DFT results

formula; symmetry; functional; MFP below which phonons contribute 50% of κ_lat at room temperature (r²SCAN, BTE) [nm]; 4-phonon to total scattering rate ratio for heat-carrying modes (phonon BTE, r2SCAN, 300 K) [%]
Sn₂O₃; #148; r2SCAN+rVV10; 186.0; 4.0
LiBa₂AlSi₂; #72; r2SCAN+rVV10; 63.4; 7.0
SnSb₂Te₃; #164; r2SCAN+rVV10; 12.5; 9.3
LaPdSiH; #129; DFT-r2SCAN; 41.7; 19.9